Calculated properties

Task: estimate the r2SCAN on HSE06 geometries result for Ge on Ga's site next to Mn on Ga's site in wurtzite GaN (P63mc) (charge 0, spin 5/2, about C1 symmetry, nucleus: Ga with 4 N at 1.91 to 1.96 Å, 3.18 Å from the atom with the most spin, the lower in isotropic coupling's size of 2 such).
Answer: quadrupole coupling eQVzz/h of ⁶⁹Ga -8.77 MHz and net spin on the atom (in its Voronoi cell) 0.008 electrons